Calculated properties

Crystal & Symmetry & Case & Functional & Change in volume [%] \\
\hline
ordered Ti$_{0.5}$Zr$_{0.5}$O$_2$ & R$\bar{3}$m & external pressure of 5 GPa & r2SCAN & -1.848 \\
MgZnO2 & P3m1 & at 10 GPa & PBE & -6.821 \\
Co$_4$SnP & P$\bar{6}$m2 & external pressure of 8 GPa & PBE & -4.126 \\
Cu$_6$Ir$_3$Pt & P$\bar{6}$m2 & external pressure of 4 GPa & PBEsol & -1.675 \\